First-principles data

r²SCAN gives tetragonal ordered Sr$_{0.5}$Ca$_{0.5}$ (P4/mmm, tetragonal) a perceptual lightness L* of 90, an a* of -2, a b* of 9 and a chroma C* of 10.
r²SCAN predicts that orthorhombic HfZrGa (Fmmm, orthorhombic) has a perceptual lightness L* of 73, an a* of 3, a b* of -3 and a chroma C* of 5.